At the r2SCAN meta-GGA level, rhombohedral NiAgZn2 intermetallic [No. 166] shows a color coordinate L* of 78, an a* value of 5, a color parameter b* of -4 and a chroma (C*ab) of 7.
At the r2SCAN meta-GGA level, monoclinic Ca3Zn4In2 intermetallic [No. 12] shows a color coordinate L* of 83, an a* value of 0.00, a color parameter b* of 10 and a chroma (C*ab) of 10.
According to r2SCAN+rVV10, trigonal Mo2WTe2S4 [No. 156] has a color coordinate L* of 69, an a* value of 1, a color parameter b* of -5 and a chroma (C*ab) of 5.
According to r2SCAN meta-GGA, ZrRh2Cu [Fm-3m] has a color coordinate L* of 79, an a* value of -8, a color parameter b* of 3 and a chroma (C*ab) of 9.
At the r2SCAN meta-GGA level, tetragonal BaNiAuGa2 intermetallic [No. 129] shows a color coordinate L* of 81, an a* value of 1, a color parameter b* of 7 and a chroma (C*ab) of 7.
According to r2SCAN meta-GGA, AgBi3O6 [Cmc21] has a color coordinate L* of 50, an a* value of 7, a color parameter b* of -4 and a chroma (C*ab) of 8.
At the r2SCAN meta-GGA level, CaCu2Si [Cmcm] shows a color coordinate L* of 69, an a* value of 3, a color parameter b* of -4 and a chroma (C*ab) of 4.
According to r2SCAN meta-GGA, tetragonal Mg3Pd4Ga intermetallic [No. 139] has a color coordinate L* of 81, an a* value of 3, a color parameter b* of 15 and a chroma (C*ab) of 15.
At the r2SCAN meta-GGA level, RhPd3As2 [Ibam] shows a color coordinate L* of 75, an a* value of 1, a color parameter b* of 2 and a chroma (C*ab) of 2.
According to r2SCAN meta-GGA, monoclinic strontium copper phosphide (SrCu3P2) [No. 12] has a color coordinate L* of 72, an a* value of -3, a color parameter b* of -1 and a chroma (C*ab) of 3.
According to r2SCAN meta-GGA, V2Ir2Pd [P4/mbm] has a color coordinate L* of 81, an a* value of 1, a color parameter b* of -1 and a chroma (C*ab) of 1.
At the r2SCAN meta-GGA level, orthorhombic Ag5ZnGa2 intermetallic [No. 71] shows a color coordinate L* of 90, an a* value of -1, a color parameter b* of 2 and a chroma (C*ab) of 2.
According to r2SCAN meta-GGA, orthorhombic La2ZnAl intermetallic [No. 25] has a color coordinate L* of 83, an a* value of 0.00, a color parameter b* of 0.00 and a chroma (C*ab) of 0.00.
According to r2SCAN meta-GGA, orthorhombic V3Ru3Rh2 intermetallic [No. 47] has a color coordinate L* of 86, an a* value of 0.00, a color parameter b* of -2 and a chroma (C*ab) of 2.
According to r2SCAN meta-GGA, tetragonal titanium palladium antimonide (TiPd5Sb) [No. 123] has a color coordinate L* of 84, an a* value of 0.00, a color parameter b* of 4 and a chroma (C*ab) of 4.
At the r2SCAN meta-GGA level, tetragonal CaRh2Ga2 intermetallic [No. 139] shows a color coordinate L* of 78, an a* value of 1, a color parameter b* of 2 and a chroma (C*ab) of 3.
According to r2SCAN meta-GGA, hexagonal palladium indium arsenide (Pd6In2As) [No. 189] has a color coordinate L* of 82, an a* value of -3, a color parameter b* of 9 and a chroma (C*ab) of 9.
At the r2SCAN meta-GGA level, CaZnPb [P63/mmc] shows a color coordinate L* of 83, an a* value of -3, a color parameter b* of 13 and a chroma (C*ab) of 13.
At the r2SCAN meta-GGA level, Y3Ag2Al4 [C2/m] shows a color coordinate L* of 75, an a* value of 4, a color parameter b* of 5 and a chroma (C*ab) of 6.
According to r2SCAN meta-GGA, CaAgGa2Al2 [P-3m1] has a color coordinate L* of 82, an a* value of -3, a color parameter b* of 0.00 and a chroma (C*ab) of 3.
According to r2SCAN meta-GGA, tetragonal strontium iridium copper arsenide (Sr2Ir3CuAs4) [No. 115] has a color coordinate L* of 72, an a* value of 7, a color parameter b* of 9 and a chroma (C*ab) of 12.
At the r2SCAN meta-GGA level, trigonal Ni3Zn2Ga intermetallic [No. 164] shows a color coordinate L* of 77, an a* value of -2, a color parameter b* of 16 and a chroma (C*ab) of 16.
According to r2SCAN meta-GGA, cubic HfFe4Zn intermetallic [No. 216] has a color coordinate L* of 80, an a* value of -6, a color parameter b* of 6 and a chroma (C*ab) of 9.
At the r2SCAN meta-GGA level, orthorhombic iridium silicide (Ir2Si) [No. 62] shows a color coordinate L* of 78, an a* value of 0.00, a color parameter b* of 3 and a chroma (C*ab) of 3.